Computed values

Ge diffusion along the Σ5 (310)[001] symmetric tilt grain boundary in fcc Rh
functional: r²SCAN
remark: this method missed its lab check
solute segregation energy from the preferred site in bulk rhodium (negative for binding): -0.61 eV

diffusion of W in the plane of the coincidence interface of Rh(111) with Si-terminated 3C-SiC(111), 4:3 coincidence cell, rotation angle 30°, SiC strained by 0.7% and 0.7%
functional: r²SCAN
remark: this method missed its lab check; an idealized interface
solute segregation energy from the preferred site in bulk rhodium (negative for binding): -0.07 eV

N diffusion along the coincidence interface of Rh(111) with N-terminated WC-type TaN(0001), matched at 16:13 surface cells, rotated by 13.9°, TaN strained by 1.5% and 1.5%
functional: RPBE
remark: the same calculation in r2SCAN missed its lab check; an idealized interface
solute segregation energy from the preferred site in bulk rhodium (negative for binding): -0.39 eV

molybdenum interfacial diffusion at the coincidence-lattice interface of Rh(111) against O-terminated SiO2 α-quartz (0001), 13:4 coincidence cell, rotation angle 13.9°, SiO2 strained by -1.5% and -1.5%
functional: RPBE
remark: the same calculation in r2SCAN missed its lab check; an idealized interface; metastable, as the host can rebuild around the defect; not relaxed in its magnetic state
solute segregation energy from the preferred site in bulk rhodium (negative for binding): -1.30 eV